Calculated properties

Calculations on the gas-phase abstraction RhH(CO)4 + F → Rh(CO)4 + HF with ωB97X-D3(BJ) yield a ΔS of reaction at 1 bar and 298 K of 21.0 J/(mol K) and a zero-point energy difference (products minus reactants) of 0.3 kJ/mol.
With ωB97X-D3(BJ), we obtain for the abstraction reaction RuH2(PF3)4 + OH → RuH(PF3)4 + H2O in the gas phase a ΔS of reaction at 1 bar and 298 K of 9.7 J/(mol K) and a zero-point energy difference (products minus reactants) of 11.1 kJ/mol.